HfCu₄Zn intermetallic (#216), -1% [110] uniaxial strain by DFT (r2SCAN) → volume 13.3 Å³/atom
Ba2CdP2 (Cmc21) by DFT (r2SCAN) → mean electron mass 0.23 m_e
Zr2Nb3CrN6 (P3m1), spins alternating (0001) planes by DFT (PBEsol) → net moment 0.00 μB/atom
Cd₃MgSeTe₃ (#160) by PET-OMAD-S (machine-learned potential) (remark: without LO-TO splitting) → top optical phonon 250 cm-1